DFT results

transition-state theory on optB88-vdW//r2SCAN+rVV10 predicts that HfCl4 adsorbed on a full inhibitor layer of acetic acid (bound by AcOH + NH2* → C2H3O2* + NH3; 4.3 per nm²) on a-Si₃N₄ with 4.3 NH₂/nm² and 4.3 NH/nm² (in-plane cell area 1.16 nm²) (remark: not checked against measurements; one patch of a glass that a learned potential made; the slab has a lower form; with estimated vibrations) has an activation energy for molecular desorption from the Arrhenius equation at 250 °C of 1.78 eV, a lg(k_des/s⁻¹), molecular desorption, T = 150 °C of -3.2, a lg(k_des/s⁻¹), molecular desorption, T = 250 °C of 0.9 and a lg(k_des/s⁻¹), molecular desorption, T = 350 °C of 3.6.
B3LYP-D4/C-PCM with no outer waters predicts that aqueous-phase [Cu(NH₃)(OH)(H₂O)₃]+ (square pyramidal, doublet) has a Cu–N(NH3) distance of 2.019 angstrom, a length of the Cu–O(H) bond of 1.899 angstrom, a shortest Cu–Ow bond distance of 2.070 angstrom and a longest Cu–O(aqua) distance of 2.352 angstrom.
HSE06 (relaxed in HSE06) gives interstitial hydrogen in amorphous InGaZnO₄ (site average) (remark: a learned potential made the glass; not checked against measurements; in r2SCAN it would probably ionise first at some sites) a lowest single-jump barrier, M–H → M′–H, charge -1 of 0.80 eV.
PBE0-D3(BJ)//ωB97X-D3(BJ) gives the gas-phase ion-pair formation e⁻ + AlMe3(thf) → AlMe2(thf)⁺ + CH3⁻ + e⁻ (thf: tetrahydrofuran) (remark: not checked against measurements) a 0 K thermochemical limit for the reaction of 8.13 eV.